DFT results

- hexagonal Y₃Nb₂Si₃ [P6₃/mcm]: r2SCAN meta-GGA density 5.47 g/cm3, energy relative to competing phases 115 meV/atom, E_coh 5.56 eV atom⁻¹, DOS at the Fermi level 0.49 per eV per atom
- rhombohedral NiPt₂B₂ [R3̄m]: DFT (PBE) density 13.45 g/cm3, E_coh 5.79 eV atom⁻¹, DOS at the Fermi level 0.39 per eV per atom
- tetragonal K₃CaH₅ [P4/mbm]: r2SCAN meta-GGA density 1.46 g/cm3, energy relative to competing phases 28 meV/atom, E_coh 2.20 eV atom⁻¹
- trigonal LiTi₂S₄ [P3m1]: vdW-DF-cx density 3.23 g/cm3, energy relative to competing phases 23 meV/atom, DOS at the Fermi level 0.46 per eV per atom
- trigonal Ti₂Cd₄N [P3̄m1]: r2SCAN meta-GGA density 7.82 g/cm3, energy relative to competing phases 1 meV/atom, E_coh 3.28 eV atom⁻¹, DOS at the Fermi level 0.36 per eV per atom
- monoclinic LiAuO₂ [C2/m]: r2SCAN meta-GGA density 8.69 g/cm3, E_coh 3.61 eV atom⁻¹
- Lu2Zr3Pt3 [Cmcm]: r2SCAN meta-GGA density 12.18 g/cm3, E_coh 6.34 eV atom⁻¹, DOS at the Fermi level 1.043 per eV per atom
- tetragonal AcPd₂Ga₂ [I4/mmm]: r2SCAN meta-GGA density 9.27 g/cm3, energy relative to competing phases 33 meV/atom, E_coh 4.30 eV atom⁻¹, DOS at the Fermi level 0.75 per eV per atom